compound  space group  case  functional  result
monoclinic Bi4Ti3O12  Cc, No. 9  p-type transport  HSE06+SOC  Seebeck coefficient at 300 K (doping 1e+18 per cm³) 703 μV/K; Seebeck coefficient at 300 K (doping 1e+19 per cm³) 505 μV/K; Seebeck coefficient at 300 K (doping 1e+20 per cm³) 308 μV/K; Seebeck coefficient at 300 K (doping 1e+21 per cm³) 120 μV/K
cubic Cr3B7O13Cl boracite  -  -  hybrid DFT (HSE06)  electronic permittivity 3.21; refractive index 1.79; birefringence 0.000; reflectance below the gap 0.080; electronic polarisability 22.5 Å³ per formula unit
orthorhombic K2AgVS4  Fddd, No. 70  p-type transport  HSE06+SOC  highest power factor over relaxation time (300 K) 9.6 ×10¹⁰ W/(m K² s); highest power factor over relaxation time (600 K) 23 ×10¹⁰ W/(m K² s); highest power factor over relaxation time (900 K) 37 ×10¹⁰ W/(m K² s)
monoclinic Ba2YWO6  C2/m, No. 12  -  r2SCAN+U  net moment 0.00 μB per atom